First-principles data

Formula & Space group & System & Method & Mean outward shift of the defect site's first shell of neighbours [Å] & Largest shift of a host atom [Å] \\
\hline
SnSi5C6 & Cm & neutral C vacancy (site 5 of 6), 24-atom cell & r²SCAN & 0.063 & 0.074 \\